First-principles data

Within transition-state theory on HSE06-D3(BJ)//r²SCAN+rVV10, the reaction [C4H9O3P]H* + HfCl4 → [C4H9O3P]HfCl3* + HCl at a full inhibitor layer of butylphosphonic acid (bound by BuPO3H2 + OH* → PC4H10O3* + H2O; 1.4 per nm²) on amorphous WO3 with 4.1 × 10¹⁴ OH/cm² (model of W native oxide) (1.46 nm² cell, gas at 10 Pa) (remark: not checked against measurements; an unconfirmed saddle; one patch of a glass that a learned potential made; with estimated vibrations) is found to have a log10 of the net rate per site in s⁻¹ at 150 °C, for this reaction in the absence of competing ones of 4.2, a log10 of the net rate per site in s⁻¹ at 250 °C, for this reaction in the absence of competing ones of 4.1 and a log10 of the net rate per site in s⁻¹ at 350 °C, for this reaction in the absence of competing ones of 4.1. HfCl4 adsorbed on a full inhibitor layer of octylphosphonic acid (bound by OctPO3H2 + OH* → PC8H17O3* + H* + H2O; 5.0 per nm²) on amorphous HfO2 surface with an OH density of 6.7 nm⁻² (1.19 nm² cell) was studied in r²SCAN+rVV10 (remark: one patch of a glass that a learned potential made; the reference layer relaxed to a lower form), where its d_min(Hf_molecule–H_inhibitor) equals 3.01 Å, its h(Hf) of the precursor above the uppermost heavy atom of the unperturbed layer equals 1.6 Å and its net Bader charge on the adsorbed molecule equals 0.01 e. Within r²SCAN+rVV10, the reaction [C3H5O]* + Ru(tmm)(CO)3 → [C3H5O]Ru(tmm)(CO)2* + CO (Ru(tmm)(CO)3 = tricarbonyl(trimethylenemethane)ruthenium) at a full inhibitor layer of acetone (bound by acetone → C3H5O* + ½ H2; 3.4 per nm²), less one molecule per cell, on bare TiN(100) surface (1.78 nm² cell) (remark: not checked against measurements) is found to have a ΔE_TS (vs. separated reactants) of 0.56 eV, an energy barrier with respect to the adsorbed state of 1.46 eV, a ΔE_r for forming the adsorbed products from the non-interacting reactants of 0.12 eV and a reaction energy from the separated reactants to the separated products of 0.45 eV. The reaction HfCp(NMe2)3 → Hf(C5H5)(NMe2)2* + NMe2* (HfCp(NMe2)3 = (cyclopentadienyl)tris(dimethylamido)hafnium) at a full inhibitor layer of butyltrihydroxysilane (bound by Si(nBu)(OH)3 → SiC4H11O3* + ½ H2; 5.1 per nm²) on clean Ru(0001) surface (1.57 nm² cell, gas at 10 Pa) was studied in transition-state theory on r²SCAN+rVV10 (remark: not checked against measurements; a surface atom is drawn up, over an unknown barrier; from a constrained structure, not a true saddle; with estimated vibrations), where its log10 of the prefactor of the reaction from the adsorbed state in s⁻¹ at 250 °C equals 8.4 and its log10 of the forward rate constant from the adsorbed state (s⁻¹) at 250 °C equals -48.1.